DFT results

We ran transition-state theory on rev-vdW-DF2//r2SCAN+rVV10 on the etch step (*O)2Si(OH)2 + HF(g) + H2O(g) → (*O)SiF(OH)2 + *OH + H2O(g) (HF breaking the Si-O back bond, with H2O as the proton's relay) on hydroxylated α-quartz SiO2(0001) with 9.7 geminal silanols per nm² (1.44 nm² slab cell) (remark: r2SCAN+rVV10 missed its lab check on barriers; the products lie above the transition state) and found that its log10 of the rate constant of crossing the barrier in s⁻¹ (from the adsorbed state, 25 °C) is -15.2, its log10 of the rate constant of crossing the barrier in s⁻¹ (from the adsorbed state, 250 °C) is -3.9 and its log10 of the rate constant of crossing the barrier in s⁻¹ (from the adsorbed state, 600 °C) is 2.1. When the etch step (*N)3Si(NH2) + HF(g) + HF(g) → (*N)2SiF(NH2) + *NH + HF(g) (HF breaking the Si-N back bond, with a second HF as the proton's relay) on amorphous Si3N4 with 4.3 NH2 and 4.3 NH per nm² (Si site with initial Si–N bond lengths of 1.73, 1.73, 1.79 and 1.79 Å, cell area 1.16 nm²) is calculated with transition-state theory on RPBE//r2SCAN+rVV10 (remark: r2SCAN+rVV10 missed its lab check on barriers; a higher saddle may lie on the way; its edge-sharing tetrahedra may be unusually reactive; one patch of a glass that a learned potential made; one site of one small amorphous model; the saddle may be that of another motion; the surface is metastable, as it has a lower form), the log10 of the rate constant of crossing the barrier in s⁻¹ (from the adsorbed state, 25 °C) is 0.6, the log10 of the rate constant of crossing the barrier in s⁻¹ (from the adsorbed state, 250 °C) is 5.7 and the log10 of the rate constant of crossing the barrier in s⁻¹ (from the adsorbed state, 600 °C) is 8.4.